bare Ru(0001), reaction [CHO2]* + Hf(NMe2)4 → NMe2* + [CHO2]Hf(NMe2)3* (Hf(NMe2)4 = tetrakis(dimethylamido)hafnium) at a full inhibitor layer of HCOOH (bound by HCOOH → CHO2* + ½ H2; 7.6 per nm²), 1.57 nm² cell
functional: rev-vdW-DF2//r²SCAN+rVV10
remark: not checked against measurements; includes a rearrangement of the surface
reaction energy (from the separated reactants to the adsorbed products): -0.25 eV

MoHOF3* → MoOF3* + H* on Mo(110)
functional: RPBE//rev-vdW-DF2
remark: this method puts whole depositions too far uphill
reaction energy (each species adsorbed separately): -0.89 eV